Computed values

DFT-PBE predicts that rhombohedral LaSbFe$_{2}$O$_{6}$ (space group #155) has a DOS near E$_{F}$ (about ±0.2 eV) of 0.516 states/eV per atom, a near-E$_{F}$ spin polarization of -59.07 % and a highest spin moment of any atom of 2.821 μB.
DFT-PBE gives rhombohedral PtFe$_{4}$ (space group #166) (using the Fe$_{4}$Co cell parameters) a DOS near E$_{F}$ (about ±0.2 eV) of 0.897 states/eV per atom, a near-E$_{F}$ spin polarization of -31.66 % and a highest spin moment of any atom of 2.567 μB.
DFT-r2SCAN gives AsTe (space group Fm-3m) (-1% biaxial strain in the (111) plane) (remark: doubtful) a DOS near E$_{F}$ (about ±0.2 eV) of 0.492 states/eV per atom and a mean magnitude of the group velocity on the Fermi surface of 15.33 10⁵ m/s.
DFT-PBEsol gives NbO2 (space group I41/amd) (+0.5% uniaxial strain along [110]) a DOS near E$_{F}$ (about ±0.2 eV) of 0.248 states/eV per atom, a strain energy of 0.194 meV atom⁻¹ and a uniaxial stress σ (positive in tension) of 1.196 GPa.
DFT (LDA) gives VSnAs2Cl2 (space group P2/m) (at 1 GPa) a DOS near E$_{F}$ (about ±0.2 eV) of 0.570 states/eV per atom, a near-E$_{F}$ spin polarization of 28.31 % and a highest spin moment of any atom of 0.466 μB.
revTPSS predicts that tetragonal AlTi (space group #123) (using the MnAl cell parameters) has a DOS near E$_{F}$ (about ±0.2 eV) of 0.781 states/eV per atom and a mean magnitude of the group velocity on the Fermi surface of 4.068 10⁵ m/s.
DFT-PBEsol predicts that a sheet of CrTe2 (+1% uniaxial strain in its plane, at right angles to a shortest lattice vector) has a DOS near E$_{F}$ (about ±0.2 eV) of 0.633 states/eV per atom, a near-E$_{F}$ spin polarization of 70.95 %, a highest spin moment of any atom of 2.606 μB and a σ$_{2D}$ (uniaxial, tensile positive) of 0.325 N/m.
DFT-r2SCAN gives tetragonal SnGePb$_{6}$ (space group #111) a DOS near E$_{F}$ (about ±0.2 eV) of 0.219 states/eV per atom.
DFT-PBE gives tetragonal AlTlSSe (space group #123) a DOS near E$_{F}$ (about ±0.2 eV) of 0.431 states/eV per atom, a mean magnitude of the group velocity on the Fermi surface of 8.084 10⁵ m/s, a Voigt–Reuss–Hill shear modulus of 15.47 GPa, a VRH Young's modulus of 42.27 GPa, an elastic stiffness c11 of 88.74 GPa and an elastic stiffness c12 of 41.93 GPa.
WC gives rhombohedral Nb$_{2}$CN (space group #166) a DOS near E$_{F}$ (about ±0.2 eV) of 0.317 states/eV per atom and a mean magnitude of the group velocity on the Fermi surface of 7.362 10⁵ m/s.
WC gives monoclinic Cd$_{2}$SSe (space group #12) (-0.75% (100) biaxial strain) a DOS near E$_{F}$ (about ±0.2 eV) of 0.093 states/eV per atom, a strain energy of 0.835 meV atom⁻¹ and a mean in-plane stress σ$_{∥}$ (positive = tensile) of -0.824 GPa.
r2SCAN+rVV10 predicts that orthorhombic AlGa$_{3}$Ni$_{2}$La$_{2}$ (space group #38) (+3% (010) biaxial strain, out-of-plane dimension fixed) has a DOS near E$_{F}$ (about ±0.2 eV) of 0.646 states/eV per atom, a strain energy of 22.30 meV atom⁻¹ and a mean in-plane stress σ$_{∥}$ (positive = tensile) of 5.819 GPa.
vdW-DF-C09 gives cubic InAg$_{2}$Mg (space group #225) a DOS near E$_{F}$ (about ±0.2 eV) of 0.201 states/eV per atom and a mean magnitude of the group velocity on the Fermi surface of 14.53 10⁵ m/s.
DFT-PBE gives monoclinic Si$_{2}$CGe (space group #8) (+2% (010) biaxial strain, out-of-plane dimension fixed) (remark: doubtful: the k-mesh, or the interpolation on it, may be too coarse) a DOS near E$_{F}$ (about ±0.2 eV) of 0.140 states/eV per atom.
DFT-PBEsol gives hexagonal AlHf (space group #187) (under uniaxial strain of +1% in the [1$\bar{1}$00] direction) a DOS near E$_{F}$ (about ±0.2 eV) of 1.091 states/eV per atom, a mean magnitude of the group velocity on the Fermi surface of 3.750 10⁵ m/s, a strain energy of 0.353 meV atom⁻¹ and a uniaxial stress σ (positive in tension) of 0.700 GPa.
DFT-PBEsol predicts that NbW3C2N2 (space group Pmm2) (+1% biaxial strain in the (001) plane) has a DOS near E$_{F}$ (about ±0.2 eV) of 0.234 states/eV per atom, a strain energy of 5.466 meV atom⁻¹ and a mean in-plane stress σ$_{∥}$ (positive = tensile) of 8.531 GPa.
rev-vdW-DF2 gives SnCdS2 (space group P4mm) (at 1 GPa) (remark: doubtful) a DOS near E$_{F}$ (about ±0.2 eV) of 0.186 states/eV per atom.
DFT-PBEsol predicts that cubic NiVSi (space group #216) has a DOS near E$_{F}$ (about ±0.2 eV) of 1.328 states/eV per atom, a mean magnitude of the group velocity on the Fermi surface of 1.433 10⁵ m/s, a near-E$_{F}$ spin polarization of 78.36 % and a highest spin moment of any atom of 0.678 μB.
AM05 predicts that monoclinic VTaTiSi$_{6}$ (space group #3) has a DOS near E$_{F}$ (about ±0.2 eV) of 0.290 states/eV per atom.
WC predicts that orthorhombic ReCd$_{2}$C$_{2}$ (space group #44) has a DOS near E$_{F}$ (about ±0.2 eV) of 0.389 states/eV per atom.
r2SCAN+rVV10 gives trigonal MoVSSe3 (space group No. 156) (+1% (0001) biaxial strain) a DOS near E$_{F}$ (about ±0.2 eV) of 0.161 states/eV per atom, a near-E$_{F}$ spin polarization of -38.36 % and a highest spin moment of any atom of 1.025 μB.
DFT-PBE predicts that MoReS3Te (space group P3m1) has a DOS near E$_{F}$ (about ±0.2 eV) of 0.455 states/eV per atom, a near-E$_{F}$ spin polarization of 9.44 % and a highest spin moment of any atom of 0.322 μB.
rSCAN gives rhombohedral NiLaO$_{3}$ (space group #167) a DOS near E$_{F}$ (about ±0.2 eV) of 0.300 states/eV per atom.
DFT-PBE gives tetragonal MoCrO$_{6}$ (space group #123) a DOS near E$_{F}$ (about ±0.2 eV) of 0.429 states/eV per atom and a near-E$_{F}$ spin polarization of -37.95 %.
MS2 gives Pt2Mo-type Ni$_{2}$V (under uniaxial strain of -3% in the [010] direction) a DOS near E$_{F}$ (about ±0.2 eV) of 0.833 states/eV per atom and a mean magnitude of the group velocity on the Fermi surface of 3.401 10⁵ m/s.
DFT-PBEsol gives monoclinic PtPdSi$_{2}$ (space group #11) (under uniaxial strain of -1% in the [010] direction) (remark: doubtful: the k-mesh, or the interpolation on it, may be too coarse) a DOS near E$_{F}$ (about ±0.2 eV) of 0.243 states/eV per atom.
DFT-PBEsol gives monoclinic Sn$_{2}$In$_{2}$Cu (space group #15) a DOS near E$_{F}$ (about ±0.2 eV) of 0.401 states/eV per atom.
DFT-PBEsol predicts that tetragonal SMoO$_{6}$ (space group #123) (remark: doubtful) has a DOS near E$_{F}$ (about ±0.2 eV) of 0.182 states/eV per atom.
MS2 gives cubic BaFeO3 (space group Pm-3m) a DOS near E$_{F}$ (about ±0.2 eV) of 0.221 states/eV per atom and a near-E$_{F}$ spin polarization of -22.71 %.
optB88-vdW predicts that orthorhombic ZrNbNi$_{4}$Si$_{4}$ (space group #65) has a DOS near E$_{F}$ (about ±0.2 eV) of 0.631 states/eV per atom.
vdW-DF-cx gives rhombohedral HSbTe$_{3}$ (space group #148) (using the HAsTe$_{3}$ cell parameters) a DOS near E$_{F}$ (about ±0.2 eV) of 0.447 states/eV per atom.
DFT-PBE predicts that PbSnBi2 (space group P3m1) (on the lattice of PbGeBi2) has a DOS near E$_{F}$ (about ±0.2 eV) of 0.469 states/eV per atom.